DFT results

We ran r²SCAN on the (010) surface of TaNbC2 (space group R-3m) (9.4 Å film) and found that its electron work function is 3.83 eV. We ran PBE on LaTiSi2 (space group Pmn21) and found that its average volume per atom is 20.0 Å3/atom. When a neutral O vacancy (VO) in K2MoO4 (space group Fd-3m) (28 atoms per supercell, pure elements as reference) is calculated with r²SCAN, the defect formation energy is 5.27 eV. When the (1 1 0) facet of LaOBiTe2 (space group P4/nmm) (thickness t = 8.5 Å) is calculated with r2SCAN+D4, the ionization potential is 4.54 eV. When Li2ZnGe (space group F-43m) is calculated with PBE (remark: doubtful), the average DOS within approximately ±0.2 eV of the Fermi level is 0.031 states/eV per atom. When ordered Sn0.5Ge0.5Se0.25S0.5Te0.25 (space group Pm) is calculated with PBEsol, the hole effective mass (harmonic mean over directions) is 0.393 m0. We ran PBE on TaWMo (space group Fmm2) and found that its average DOS within approximately ±0.2 eV of the Fermi level is 0.477 states/eV per atom and its average Fermi velocity is 7.843 10⁵ m/s. When MnFeCl4 (space group C2/m) is calculated with LDA, the magnetic moment per atom is 1.50 μB per atom.